Simulation summary

Compound & Space group & System & Theory & Remark & Change in relaxed cleavage energy per beryllium atom (energy of segregation from the crystal to the cleaved surface, negative means embrittlement) [eV] & Relative change in relaxed cleavage energy compared with the pristine crystal [%] \\
\hline
cubic Mo & Im-3m & cleavage through a sheet of Be on Mo sites in the (100) plane, Be areal density 2.52 nm⁻², i.e. 1 per 4 in-plane primitive cells, uncharged cell, interlayer spacing 1.58 Å at the cut & r2SCAN+rVV10 on r2SCAN geometries & the same calculation in r2SCAN missed its lab check; r2SCAN probably overstates the clean faces' magnetism & -1.61 & -8.7 \\